PBEsol gives a sheet of WTe2 (two layers, turned 180°, Te over a hollow) an IP of 4.71 eV. vdW-DF-cx gives a 2D form of AsSbSe2Te (two monolayers stacked with a 180° twist, selenium above tellurium) (remark: doubtful) an IP of 5.31 eV. PBE gives a sheet of PtSe2 (two layers, parallel, Se over Se) an IP of 5.20 eV. BLYP+D3 gives a sheet of InGaS2 (two layers, turned 180°, S over a hollow) (remark: doubtful) an IP of 5.95 eV. PBE+D3 predicts that a 2D form of SbBiSeTe2 (two monolayers stacked with a 180° twist, tellurium above selenium) (remark: doubtful) has an IP of 5.07 eV. LDA predicts that a sheet of SnSSe (two layers, parallel, S over S) (remark: doubtful) has an IP of 6.01 eV. PBE+D3(BJ) predicts that a 2D form of Bi2Te3 (parallel-stacked bilayer, Te on top of Bi) has an IP of 5.01 eV. HSE06 gives a 2D form of ZrSSe (two monolayers stacked with a 180° twist, selenium above sulfur) (remark: doubtful) an IP of 6.07 eV. revPBE+D3(BJ) predicts that a 2D form of InS (parallel-stacked bilayer, S on top of In) has an IP of 6.01 eV. PBEsol+D3 gives a 2D form of ordered In0.5Ga0.5Te (180°-twisted bilayer with Te in the hollow position) (remark: doubtful) an IP of 4.92 eV. PBEsol+D3(BJ) gives a sheet of BiSbTe3 an IP of 5.07 eV. HSE06 gives a sheet of MoSeTe (remark: doubtful) an IP of 5.89 eV. LDA predicts that a 2D form of Bi2Se3 (two monolayers stacked with a 180° twist, selenium above bismuth) has an IP of 5.70 eV. PBE+D3(BJ) gives a 2D form of GaSe (180°-twisted bilayer with Se in the hollow position) an IP of 5.42 eV. vdW-DF-cx gives a sheet of Bi2SeTe2 (two layers, parallel, Te over Bi) an IP of 5.21 eV. optB88-vdW predicts that a 2D form of SnS2 (bilayer, one layer rotated by 180°, S over deeper-lying S) has an IP of 6.92 eV. LDA predicts that a sheet of Ga2SeS (remark: doubtful) has an IP of 6.21 eV. PBE predicts that a 2D form of WS2 (double layer, interlayer rotation 180°, S–S eclipsed across the interface) has an IP of 5.48 eV. r2SCAN+D3(BJ) gives a 2D form of ordered InSe0.5S0.5 (remark: doubtful) an IP of 6.35 eV. HSE06 gives a sheet of MoSTe (remark: doubtful) an IP of 6.34 eV. LDA predicts that a 2D form of WSeTe (180°-twisted bilayer with Se in the hollow position) (remark: doubtful) has an IP of 4.40 eV. PBE predicts that a 2D form of InScSTe2 (double layer, 180° relative rotation, S over a deeper Te site) (remark: doubtful) has an IP of 4.87 eV. r2SCAN+rVV10 gives a 2D form of Bi2SSe2 (2L, parallel orientation, Se eclipsing Se) an IP of 5.98 eV. LDA gives a 2D form of ordered In0.5Ga0.5Se (parallel-stacked bilayer, Se on top of In) (remark: doubtful) an IP of 5.89 eV. PBE gives a sheet of GeBi2Te4 (two layers, parallel, Te over Bi) an IP of 4.71 eV. PBE+D3 gives a 2D form of InTe (180°-twisted bilayer with Te in the hollow position) an IP of 5.03 eV. LDA gives a 2D form of BP (2L, parallel orientation, B eclipsing B) an IP of 5.01 eV. PBE+D3(BJ) predicts that a 2D form of GaTe (180°-twisted bilayer with Te in the hollow position) has an IP of 4.80 eV. HSE06 gives a sheet of Sb2Se2Te (two layers, parallel, Se over Se) an IP of 5.64 eV. rev-vdW-DF2 gives a 2D form of GeC (parallel-stacked bilayer, C on top of Ge) (remark: doubtful) an IP of 4.73 eV. HSE06 predicts that a sheet of InSbSe2Te (remark: doubtful) has an IP of 5.96 eV. PBE gives a 2D form of PtSeTe (double layer, interlayer rotation 180°, Te–Te eclipsed across the interface) (remark: doubtful) an IP of 5.06 eV.